When gaseous GaMe3(OH2)⁻ (doublet, in loosely held pieces, anion of: aquatrimethylgallium) is calculated with ωB97X-D3(BJ) (remark: the ion is at best metastable), the ZPE correction is 3.488 eV.

When the gas-phase reaction NH3 → NH2 + H is calculated with RPBE//PBE0-D3(BJ) (remark: not checked against measurements), the enthalpy change for the reaction at 298 K is 425.1 kJ/mol.

When gaseous TiCl4(NCMe) (name: (acetonitrile)tetrachlorotitanium) is calculated with ωB97M-V//ωB97X-D3(BJ), the proportion of Ti 3d character in the extra electron's orbital at the fragmented anion geometry is 72 %, the proportion of Cl 3p character in the extra electron's orbital at the fragmented anion geometry is 19 %, the excess-electron MO character beyond the occupied free-atom AO shells in the dissociated anion is 8 % and the RMS radius of the excess-electron orbital in the fragmented anion is 1.3 Å.

We ran RPBE//rev-vdW-DF2 on the decomposition of surface-bound OSiO to surface-bound SiO and oxygen adatom on Ir(111) (remark: not checked against measurements) and found that its surface reaction energy ΔE, each adsorbate in its own cell is 0.06 eV.

When the gas-phase fragmentation of FeBr(CO)$_{2}$⁺ to Br⁺ and neutral Fe(CO)$_{2}$ is calculated with ωB97M-V//ωB97X-D3(BJ) (remark: not checked against measurements; the double hybrid and the other functionals disagree), the 0 K dissociation energy is 7.65 eV.

When an In atom (bonded to 5 O; 2.84 Å from the defect) at interstitial H (charge +1; as a hydroxyl; nearest metals Zn at 2.4 Å, In at 2.6 Å, Zn at 2.6 Å, Ga at 2.7 Å and In at 2.8 Å) in amorphous In-Ga-Zn oxide (In:Ga:Zn = 2:1:1) is calculated with r2SCAN meta-GGA (remark: not checked against measurements; a learned potential made the glass; includes a lasting rearrangement of the glass; without the cell's charged background, about 0.2 eV higher per unit of positive charge; with the core hole its sign may differ), the initial-state In 1s binding energy relative to the average for indium in the defect-free film is 0.08 eV and the initial-state In 1s core-level shift (CLS) from the same atom's binding energy in the pristine structure is -0.12 eV.

When gaseous MoH(CO)2 (name: dicarbonylhydridomolybdenum) is calculated with binary-encounter-Bethe (BEB) theory on Hartree-Fock orbitals with an ωB97M-V threshold (remark: not checked against measurements; Hartree-Fock's electronic state may differ from DFT's), the rate coefficient for ionization by electron impact (Maxwell–Boltzmann distribution, k_BT_e = 2 eV) is 6.2e-16 m³/s, the rate coefficient for ionization by electron impact (Maxwell–Boltzmann distribution, k_BT_e = 3 eV) is 3.7e-15 m³/s, the rate coefficient for ionization by electron impact (Maxwell–Boltzmann distribution, k_BT_e = 5 eV) is 1.9e-14 m³/s and the rate coefficient for ionization by electron impact (Maxwell–Boltzmann distribution, k_BT_e = 10 eV) is 8.6e-14 m³/s.

We ran LC-ωPBE-D3(BJ)/SMD//B3LYP-D4 on the silicon nitride wet-etch step in which aqueous HF with HCl breaks the Si-N bond of the model cluster Si(NHSiH$_{3}$)$_{3}$-NH$_{2}$ (3 further explicit waters, etchant at 1 mol/L, its parts already together, associative path) (remark: this method missed its lab check; ωB97M-V's Si-N barriers are far below those from measured etch rates) and found that its overall free-energy barrier ΔG‡ (25 °C, largest climb from the reactants or any earlier minimum) is 42.7 kJ/mol and its log10 of the per-bond transition state theory rate in s⁻¹ at 25 °C with 1 M preformed etchant complex is 5.3.

We ran harmonic transition-state theory on optB88-vdW//rev-vdW-DF2 on the reaction SiH4* → SiH3* + H* on Ru(10-15) (remark: the same calculation in rev-vdW-DF2 missed its lab check on barriers; it probably has a faster way to split; no saddle, as the path falls straight to the products; a reactant or product has no intact minimum) and found that its 300 °C reverse rate constant per site at unit coverages, log10(k/s⁻¹) is 10.2.

We ran r2SCAN + T-matrix and Boltzmann transport on a Zn substitutional on B in c-BAs (-1 charge state, 1 × 10²⁰ defects per cm³, at 300 K within the relaxation time approximation, excluding scattering by free carriers) (remark: this method missed its lab check on dopants that give free carriers) and found that its frequency below which phonons carry 50% of the heat is 3.9 THz and its phonon mean free path at 50% cumulative thermal conductivity is 210 nm.

We ran RPBE//rev-vdW-DF2 on the decomposition of surface-bound SiBr$_{4}$ to surface-bound SiBr$_{3}$ and bromine adatom on Mo(111) (remark: it probably has a faster way to split; no saddle, as the path falls straight to the products; a reactant or product has no intact minimum; further bonds break past the saddle) and found that its apparent barrier along the proposed path, referenced to the gas-phase reactant is -2.26 eV.

We ran GGA-PBEsol on wurtzite Al0.67Sc0.33N with Y on 8.33% of the cation sites ((0001) film at -1% biaxial strain, one quasi-random Al28Sc16Y4N48 cell) (remark: not checked against measurements) and found that its √(C$_{33}$^D/ρ) is 8.14 km/s.